Computed values

ion-pair production in the gas phase (e + GeCl₂(OH)₂ → GeCl₂(OH)⁺ + OH⁻ + e) by ωB97M-V//ωB97X-D3(BJ) (remark: not checked against measurements) => thermochemical threshold at 0 K 10.74 eV
BN (F-43m), Ni on B's site, in its lowest form at each charge by DD-r2SCAN (remark: not checked against measurements) => triply degenerate eigenvalue of the elastic dipole tensor (q = 0, > 0 for dilatation of the crystal) 21.9 eV
alpha-quartz SiO2 (P3221), interstitial Si, net spin 0 μB at charge +4 and 1 μB at charge +3, in a metastable form at charge +3 by DD-r2SCAN (remark: one charge is never the lowest (negative U); an unsure charge correction; one vibration describes it poorly; such values missed their lab check) => dimensionless Huang–Rhys coupling constant S for the defect relaxing in charge state +4 from its charge +3 geometry 90, effective vibrational quantum ħΩ at charge +4 along the generalized coordinate Q between charge states +4 and +3 40 meV, effective vibrational quantum ħΩ at charge +3 along the generalized coordinate Q between charge states +4 and +3 22 meV, luminescence band width at 0 K for capture of a hole by the defect with charge +3 0.62 eV
the gas-phase reaction Rh(EtCp)(CO)2 → Rh(EtCp)(CO) + CO by optB88-vdW//PBE0-D3(BJ) (remark: not checked against measurements; a ground state's spin is unsure) => enthalpy of reaction at 298 K 233.8 kJ mol⁻¹
chlorine substituting for oxygen in amorphous indium zinc oxide with In:Zn = 5:1, at an O site originally bonded to In at 2.04 Å, In at 2.11 Å, In at 2.15 Å, Fermi level at the conduction band minimum, against ½Cl2 and ½O2 by HSE06 (remark: a learned potential made the glass; not checked against measurements; one site in one model; includes a lasting rearrangement of the glass) => defect formation energy, q = -1 3.85 eV
3C-SiC (F4̄3m), Rh_Si, in its lowest form at each charge by HSE06 (remark: the spin is unsure; not checked against measurements) => defect level E(0/-1) − Ev, hydrostatic strain with ΔV/V₀ = +1.5% 2.173 eV
the gas-phase dissociation SiFI2 → SiI2 + F by r2SCAN-D4//ωB97X-D3(BJ) (remark: not checked against measurements) => bond dissociation energy (BDE) at 0 K 4.91 eV
cyclic adsorbate cyclo[CH₂CH₂CH₂CHCH] on a Mo(321) slab by detailed balance with unit sticking on r2SCAN+rVV10//rev-vdW-DF2 (remark: the same calculation in rev-vdW-DF2 missed its lab check on binding energies) => common logarithm of the desorption rate coefficient k_des in s⁻¹ at 200 °C -5.6, common logarithm of the desorption rate coefficient k_des in s⁻¹ at 300 °C -1.6, common logarithm of the desorption rate coefficient k_des in s⁻¹ at 400 °C 1.2
wurtzite GaN with Y on 16.7% of the cation sites, (0001) film at -3% biaxial strain, one quasi-random Ga40Y8N48 cell by r2SCAN (remark: not checked against measurements) => square of the thickness-mode electromechanical coupling factor kt 1.1 %
acidic Si–O hydrolysis (cluster: Si(OH)₂F-OSiH₃, model for: SiO₂, etchant: aq. H₃O⁺), 4 further explicit waters, etchant at 1 mol/L, associative path by LC-ωPBE-D3(BJ)/SMD//B3LYP-D4 (remark: this method missed its lab check; in ωB97M-V/SMD it lies below a neighboring minimum, so is no barrier from that side; probably too high, as the hydronium must stay beside the bond) => ΔG of TS2 vs. separated reactants (H transfer, 25 °C) 57.4 kJ mol⁻¹
C at the Σ7 (321) symmetric tilt boundary with a [1̄11] tilt axis in bcc tungsten, interstitial, 2.66 solute atoms per nm² by LAK + Landauer transport (remark: the same calculation in r2SCAN missed its lab check on pure metals' clean boundaries; may not be converged) => increase in resistance-area product over the clean boundary 0.25 fΩ m², RA product 1.62 fΩ m², average reflection probability R 54.0 %, area-normalized Landauer conductance 0.3333 ×10¹⁵ S/m²
gas-phase reaction ScCl2(NiPr2) → ScCl2 + NiPr2 by ωB97M(2)//PBE0-D3(BJ) (remark: not checked against measurements) => bond dissociation energy at 298 K (as an enthalpy) 390.8 kJ mol⁻¹
InGaZnO4 (P2/m), N on O's site next to a vacancy of O, Ga and Zn ordered in rows, charge +1, on the O site with 2 Ga at 1.88 to 2.15 Å and 2 Zn at 1.97 Å, atom: Ga with 3 O at 1.89 Å and 1 N at 1.90 Å, 1.9 Å from the defect by r2SCAN => ground-state partial charge on gallium from Bader analysis 1.76 e, Ga Bader charge variation ΔQ with respect to the perfect lattice -0.17 e
gaseous Y(NH2), name: amidoyttrium by ωB97X-D3(BJ) => zero-point vibrational energy (ZPVE) 0.626 eV
amorphous phase of In-Ga-Zn-O with 1:3:6 cation stoichiometry, H atom (of a hydroxyl; nearest O at 0.975 and 2.09 Å; its O has Ga at 1.98 Å (which has 4 O), Zn at 2.07 Å (5 O), Zn at 2.10 Å (4 O)) at interstitial H (charge -1; as a hydroxyl; nearest metals Ga at 2.4 Å, Zn at 2.5 Å, Zn at 2.6 Å, Zn at 2.7 Å and Ga at 2.9 Å) by r2SCAN (remark: such values missed their lab check, which had only other elements; a learned potential made the glass; metals trap two of the electrons, and in HSE06 such forms are almost never as stable as charge +1; includes a lasting rearrangement of the glass) => ²H QCC (C_Q) 0.270 MHz, quadrupolar asymmetry 0.04
Ta(N(CH₃)₂)3* → Ta(N(CH₃)₂)2* + N(CH₃)₂* on the Si-terminated TaSi₂(101̄2) surface by RPBE//rev-vdW-DF2 (remark: the barrier may be too low, as DFT didn't follow the whole path) => barrier height from the adsorbed reactant to the transition state 0.37 eV
electron-induced loss of a singly charged fluorine cation from gas-phase MnOF₂ leaving neutral MnOF and 2 free electrons by ωB97M-V//ωB97X-D3(BJ) (remark: not checked against measurements; the double hybrid and the other functionals disagree; spin-contaminated) => thermochemical threshold at 0 K 21.43 eV
one K atom incorporated in the a-SiC:H network with 42% H, charge +1, Fermi level at mid-gap, mean over cells' lowest sites by HSE06 on r2SCAN geometries (remark: not checked against measurements; the glass is a bond-switching model; the glass settled further in some cells) => solution energy relative to a free potassium atom -1.12 eV
cubic Ta (Im3̄m), freestanding 1.17-nm-thick (110)-oriented thin film, 5 atomic layers, with 6.5 O atoms/nm² adsorbed in an ordered layer on the top face by r2SCAN (remark: not checked against measurements) => surface binding energy per adsorbed O atom with respect to ½ O₂ (negative if favourable, not ZPE-corrected) -5.03 eV
SnO₂:Cl (P42/mnm, 1.56% of O sites, [Cl] = 8.6×10²⁰ cm⁻³), periodic array of neutral dopants, at the undoped r2SCAN lattice, site symmetry mm2, no spin-orbit coupling by HSE06 on r2SCAN geometries (remark: not checked against measurements; another form is close in energy, and other methods may prefer it) => penetration of the Fermi level into the conduction band 1.145 eV
the transition state of the gas-phase protolysis MoOCl4 + N2H4 → MoO(NH2NH)Cl3 + HCl, singlet path by ωB97X-D3(BJ) => imaginary frequency ν‡ (absolute value) 947 cm^-1, net Hirshfeld charge on the first reactant moiety -0.41 e
TS1 (Ga(OH)₂(H₂O)-NH₂ + H₃PO₄, Ga–N cleavage, GaN cluster model, aq.), 3 further explicit waters, etchant at 1 mol/L, a path on which the metal first binds the new group; at this point: Ga-O forms and 2 H transfers by B3LYP-D4/C-PCM => internuclear distance of the scissile Ga–N bond to the leaving group 2.031 Å, imaginary frequency (absolute value) 89 cm^-1, incipient Ga–O bond length 2.636 Å, angle of the bond being formed to the leaving-group bond 175 deg
N on O's site in a stack of amorphous Ta₂O₅ between TiN(001) electrodes, 2.1 Å from the electrode's outer plane at interface 1, at a site bonded to 2 Ta + 1 Ti, 8.6×10¹³ per cm² by HSE06 (remark: one site in one model; not checked against measurements) => defect formation energy, EF set by the metal electrode, μ from the total energies of the N₂ and O₂ molecules 2.50 eV
gaseous Si(NiPr2)⁺, singlet, cation of: (diisopropylamido)silicon by ωB97X-D3(BJ) => Si Hirshfeld charge 0.55 e, Hirshfeld charge on the diisopropylamido ligand 0.46 e
atomic H adsorbed on N-terminated ε-TaN(10-11) by r2SCAN+rVV10//rev-vdW-DF2 (remark: the same calculation in rev-vdW-DF2 missed its lab check) => formation energy E_f with respect to gaseous H₂ -1.04 eV
transition state in the aqueous cleavage of the Ge-Te bond of GeH2(OH)-TeGeH3 (a cluster model of GeTe) by HBr, 3 further explicit waters, etchant at 1 mol/L, its parts already together, direct path with no adduct; at this point: Ge-Br forms and Ge-Te breaks by B3LYP-D4/C-PCM (remark: the vibrations don't confirm a saddle) => internuclear distance of the scissile Ge–Te bond to the leaving group 3.305 Å, imaginary frequency (absolute value) 22 cm^-1, incipient Ge–Br bond length 2.439 Å, angle of the bond being formed to the leaving-group bond 174 deg
surface reaction BCl₂_ads → BCl_ads + Cl_ads on single-crystal Co(0001) by RPBE//rev-vdW-DF2 (remark: the saddle has no imaginary mode on a rigid slab; the saddle is mainly another motion than the bond's breaking) => barrier height from the adsorbed reactant to the transition state 0.03 eV
Ti_Zn with added H near the a-HfO₂/a-InGaZn₄O₇ interface, 2.0 Å into the amorphous InGaZn4O7 from interface 1 by HSE06 (remark: one site in one model; an unsure charge correction; not checked against measurements) => H dissociation energy to interstitial H 5.8 Å into a-InGaZn₄O₇, EF at the VBM of a-InGaZn₄O₇ 0.56 eV, E_bind (> 0 if bound) relative to interstitial H 5.8 Å into amorphous InGaZn₄O₇, EF at CBM (a-InGaZn₄O₇) 0.56 eV
[RuO(HO₂)(O₂)(OH)(H₂O)]⁰(aq), trigonal bipyramidal, triplet, ligand bound by 2 O, protonated at O; ligand, in any protonation state: peroxide by ωB97M-V/SMD//B3LYP-D4 with no outer waters (remark: a ligand is largely a radical, so the oxidation state is only formal) => HOMO level -9.274 eV, orbital energy of the possibly diffuse LUMO -1.400 eV, implicit solvation energy -109.6 kJ mol⁻¹, μ 9.63 D
t-ZrO₂ (110) slab in vacuum (P42/nmc, 7 cation layers), indexed on a 3.6 × 3.6 × 5.2 Å cell, bare by LDA on r2SCAN+rVV10 geometries (remark: not checked against measurements; it may have no barrier to the lower form; only metastable) => surface formation energy (mean of both faces) 2.11 J/m^2, relative energy ΔE referenced to monoclinic P21/c bulk 552.8 meV per cation, absolute value of the vacuum-level discontinuity across the film 0.01 eV
hydroxylated α-Al2O3(0001), with 15.3 bridging OH per nm², F atom (bonded to Br; accepting 2 H bonds from O; one of 3 alike) of intact adsorbed BrF3, coverage 0.73 per nm² by r2SCAN on r2SCAN+rVV10 geometries (remark: less sure, as electrons probably drifted into a level that the hole pulls down) => Bader charge of F with the core hole (hole charge included) 0.03 e, ΔN_Bader of the adsorbate (core-hole state minus ground state, overestimates charge transfer) 0.23
ferroelectric LiTaO3 (R3c), H on O's site, with the pure elements as reservoirs by r2SCAN with HSE06 band edges (remark: not checked against measurements) => defect formation enthalpy with the Fermi energy at midgap 3.51 eV, defect charge state q (EF at midgap) 1 e